Computed values

## rhombohedral Ca2Pd3Ag14 in R-3m, (10-10) facet
r²SCAN results
surface energy γ: 0.99 J/m2

## rhombohedral ScTiP2 in R-3m
r2SCAN+rVV10 results
cell volume per atom: 16.8 A^3/atom